Simulation summary

Formula, System, Functional, Remark, "log10 of the reactive sticking probability at 300 °C, assuming no blocking by the layer"
reaction Ru(EtCp)(dmpd)* → Ru(CH3C(CH)CHC(CH2)CH3)(EtCp)* + H* on Ru(10-15) precovered with 5.9 CO per nm², "1.69 nm² cell, dmpd: 2,4-dimethylpentadienyl", harmonic transition-state theory on optB88-vdW//rev-vdW-DF2, "the same calculation in rev-vdW-DF2 missed its lab check on clean surfaces' barriers; the barrier may be too high, as the path starts above the reactants' lowest state; any barrier to entering the layer is left out; may be too fast, as any rise to the separated fragments isn't counted", 0.0